{"formula": "AuIn4", "sg": "Ccce", "case": "(001) surface, 6.4 Å film", "xc": "MACE-MPA-0 (machine-learned potential)", "surface energy [J/m2]": 0.50}
{"formula": "Hf2Zr2CN3", "sg": "Cmmm", "xc": "r2SCAN meta-GGA", "energy of formation [eV/atom]": -1.76}
{"formula": "hexagonal close-packed Ru", "case": "(11-20) face, thickness t = 5.4 Å", "xc": "DFT (PBEsol)", "density of states within about 0.2 eV of the Fermi level [states/eV per atom]": 1.629}
{"formula": "HfZrO4", "sg": "Pc", "case": "(010) surface, 15.1 Å film", "xc": "HSE06@PBE", "calculated smallest direct gap [eV]": 5.341}
{"formula": "Mg3ICl5", "sg": "P31m", "xc": "r2SCAN+D3(BJ)", "density [g/cm³]": 2.811, "mean distance to the nearest neighbour [Å]": 2.527, "lattice constant a [Å]": 6.403, "lattice constant c [Å]": 6.274, "mean distance from I to its 3 nearest neighbours [Å]": 2.845, "mean distance from Cl to its 3 nearest neighbours [Å]": 2.509}
{"formula": "Ga2Al3Sb5", "sg": "C2", "case": "(100) face, thickness t = 9.7 Å", "xc": "DFT (PBE)", "remark": "doubtful: it includes the strain energy of another functional's geometry", "surface energy [J/m2]": 0.76}
{"formula": "Hf3TiS8", "sg": "P-3m1", "case": "ultrathin sheet, thickness 1 layer", "xc": "DFT-LDA", "electron affinity [eV]": 5.79}
{"formula": "BaH2GeO4", "sg": "I-42d", "xc": "WC", "remark": "doubtful", "hole mass (harmonic mean over directions) [m_e]": 3.958}